DFT results

Within PBE0-D3(BJ), the gas-phase reaction Mo(C2H4)(CO)5 → Mo(C2H4)(CO)4 + CO (remark: this method missed its lab check) is found to have a BDE at 298 K of 147.6 kJ mol⁻¹ and a ΔS_rxn at 298 K and 1 bar of 159 J/(mol K). the gas-phase reaction GaH2(iBu) → GaH2 + iBu was studied in CCSD(T)//PBE0-D3(BJ) (remark: not checked against measurements), where its BDE at 298 K equals 307.6 kJ mol⁻¹. Within ωB97M-V//PBE0-D3(BJ), the gas-phase reaction V(SiMe3)Cl3 → VCl3 + SiMe3 (remark: not checked against measurements; unsure, as CCSD(T) disagrees) is found to have a BDE at 298 K of 165.1 kJ mol⁻¹, a reaction Gibbs energy, ΔrG, at T = 298 K and p = 1 bar of 114 kJ mol⁻¹, a reaction Gibbs energy, ΔrG, at T = 500 K and p = 1 bar of 77 kJ mol⁻¹ and a reaction Gibbs energy, ΔrG, at T = 700 K and p = 1 bar of 40 kJ mol⁻¹. the gas-phase reaction VCl2 → VCl + Cl was studied in PBE0-D3(BJ), where its BDE at 298 K equals 455.8 kJ mol⁻¹ and its ΔS_rxn at 298 K and 1 bar equals 127 J/(mol K). Within ωB97M(2)//PBE0-D3(BJ), the gas-phase reaction SiH3(OH) → SiH3 + OH (remark: not checked against measurements) is found to have a BDE at 298 K of 515.6 kJ mol⁻¹. the gas-phase reaction SiH2I2 → SiH2I + I was studied in CCSD(T)//PBE0-D3(BJ), where its BDE at 298 K equals 296.9 kJ mol⁻¹. the gas-phase reaction GaCl2(NH2) → GaCl2 + NH2 was studied in ωB97M(2)//PBE0-D3(BJ) (remark: not checked against measurements), where its BDE at 298 K equals 369.9 kJ mol⁻¹. Within r²SCAN-D4//PBE0-D3(BJ), the gas-phase reaction Co(mmp)3 → Co(mmp)2 + mmp (mmp: 1-methoxy-2-methyl-2-propoxo) (remark: not checked against measurements; a ground state's spin is unsure) is found to have a BDE at 298 K of 219.9 kJ mol⁻¹.